DFT results

Boltzmann equation in PET-MAD, on a structure that the potential relaxed and DFT didn't gives Cu3Co2GaO6 (space group #167) (temperature: 300) a mean lattice thermal conductivity at 300 K by the Boltzmann equation in a learned potential of 36.65 W/(m K), a lattice thermal conductivity in its best direction at 300 K by the Boltzmann equation in a learned potential of 41.75 W/(m K), a lattice thermal conductivity in its worst direction at 300 K by the Boltzmann equation in a learned potential of 34.10 W/(m K), a ratio of the best direction's lattice thermal conductivity to the worst's at 300 K by the Boltzmann equation in a learned potential of 1.22, a mean lattice thermal conductivity with one isotope of each element at 300 K by the Boltzmann equation in a learned potential of 37.55 W/(m K) and a mean width of the phonons, as a share of their frequency, at 300 K by the Boltzmann equation in a learned potential of 1.36 %.
Boltzmann equation in PET-MAD, on a structure that the potential relaxed and DFT didn't predicts that YOF (space group P4/n) (temperature: 300) has a mean lattice thermal conductivity at 300 K by the Boltzmann equation in a learned potential of 4.36 W/(m K), a lattice thermal conductivity in its best direction at 300 K by the Boltzmann equation in a learned potential of 5.33 W/(m K), a lattice thermal conductivity in its worst direction at 300 K by the Boltzmann equation in a learned potential of 3.87 W/(m K), a ratio of the best direction's lattice thermal conductivity to the worst's at 300 K by the Boltzmann equation in a learned potential of 1.38, a mean lattice thermal conductivity with one isotope of each element at 300 K by the Boltzmann equation in a learned potential of 4.36 W/(m K) and a mean width of the phonons, as a share of their frequency, at 300 K by the Boltzmann equation in a learned potential of 2.24 %.
Boltzmann equation in PET-MAD, on a structure that the potential relaxed and DFT didn't gives IrPS (space group #31) (temperature: 300) a mean lattice thermal conductivity at 300 K by the Boltzmann equation in a learned potential of 51.98 W/(m K), a lattice thermal conductivity in its best direction at 300 K by the Boltzmann equation in a learned potential of 62.72 W/(m K), a lattice thermal conductivity in its worst direction at 300 K by the Boltzmann equation in a learned potential of 41.81 W/(m K), a ratio of the best direction's lattice thermal conductivity to the worst's at 300 K by the Boltzmann equation in a learned potential of 1.50, a mean lattice thermal conductivity with one isotope of each element at 300 K by the Boltzmann equation in a learned potential of 52.86 W/(m K) and a mean width of the phonons, as a share of their frequency, at 300 K by the Boltzmann equation in a learned potential of 0.28 %.
Boltzmann equation in PET-OMat, on a structure that the potential relaxed and DFT didn't predicts that EuTa2WS6 (space group #182) (temperature: 300) has a mean lattice thermal conductivity at 300 K by the Boltzmann equation in a learned potential of 6.55 W/(m K), a lattice thermal conductivity in its best direction at 300 K by the Boltzmann equation in a learned potential of 8.73 W/(m K), a lattice thermal conductivity in its worst direction at 300 K by the Boltzmann equation in a learned potential of 2.19 W/(m K), a ratio of the best direction's lattice thermal conductivity to the worst's at 300 K by the Boltzmann equation in a learned potential of 3.99, a mean lattice thermal conductivity with one isotope of each element at 300 K by the Boltzmann equation in a learned potential of 6.75 W/(m K) and a mean width of the phonons, as a share of their frequency, at 300 K by the Boltzmann equation in a learned potential of 0.41 %.
Boltzmann equation in PET-MAD, on a structure that the potential relaxed and DFT didn't gives aluminium sulphide (Al2S3) (space group #44) (temperature: 300) a mean lattice thermal conductivity at 300 K by the Boltzmann equation in a learned potential of 18.31 W/(m K), a lattice thermal conductivity in its best direction at 300 K by the Boltzmann equation in a learned potential of 28.54 W/(m K), a lattice thermal conductivity in its worst direction at 300 K by the Boltzmann equation in a learned potential of 12.19 W/(m K), a ratio of the best direction's lattice thermal conductivity to the worst's at 300 K by the Boltzmann equation in a learned potential of 2.34, a mean lattice thermal conductivity with one isotope of each element at 300 K by the Boltzmann equation in a learned potential of 18.54 W/(m K) and a mean width of the phonons, as a share of their frequency, at 300 K by the Boltzmann equation in a learned potential of 0.72 %.
Boltzmann equation in PET-MAD, on a structure that the potential relaxed and DFT didn't predicts that LiGa2SnSb (space group #160) (temperature: 300) (remark: without scattering by electrons) has a mean lattice thermal conductivity at 300 K by the Boltzmann equation in a learned potential of 8.32 W/(m K), a lattice thermal conductivity in its best direction at 300 K by the Boltzmann equation in a learned potential of 8.86 W/(m K), a lattice thermal conductivity in its worst direction at 300 K by the Boltzmann equation in a learned potential of 7.23 W/(m K), a ratio of the best direction's lattice thermal conductivity to the worst's at 300 K by the Boltzmann equation in a learned potential of 1.23, a mean lattice thermal conductivity with one isotope of each element at 300 K by the Boltzmann equation in a learned potential of 8.47 W/(m K) and a lattice thermal conductivity along a at 300 K by the Boltzmann equation in a learned potential of 8.86 W/(m K).
Boltzmann equation in PET-OMat, on a structure that the potential relaxed and DFT didn't predicts that Mg4VO5 (space group #164) (temperature: 300) has a mean lattice thermal conductivity at 300 K by the Boltzmann equation in a learned potential of 18.72 W/(m K), a lattice thermal conductivity in its best direction at 300 K by the Boltzmann equation in a learned potential of 20.86 W/(m K), a lattice thermal conductivity in its worst direction at 300 K by the Boltzmann equation in a learned potential of 14.44 W/(m K), a ratio of the best direction's lattice thermal conductivity to the worst's at 300 K by the Boltzmann equation in a learned potential of 1.45, a mean lattice thermal conductivity with one isotope of each element at 300 K by the Boltzmann equation in a learned potential of 19.94 W/(m K) and a mean width of the phonons, as a share of their frequency, at 300 K by the Boltzmann equation in a learned potential of 1.15 %.
Boltzmann equation in PET-MAD, on a structure that the potential relaxed and DFT didn't predicts that Cd2TaN3 (space group #36) (temperature: 300) has a mean lattice thermal conductivity at 300 K by the Boltzmann equation in a learned potential of 14.26 W/(m K), a lattice thermal conductivity in its best direction at 300 K by the Boltzmann equation in a learned potential of 15.44 W/(m K), a lattice thermal conductivity in its worst direction at 300 K by the Boltzmann equation in a learned potential of 13.23 W/(m K), a ratio of the best direction's lattice thermal conductivity to the worst's at 300 K by the Boltzmann equation in a learned potential of 1.17, a mean lattice thermal conductivity with one isotope of each element at 300 K by the Boltzmann equation in a learned potential of 14.54 W/(m K) and a mean width of the phonons, as a share of their frequency, at 300 K by the Boltzmann equation in a learned potential of 1.00 %.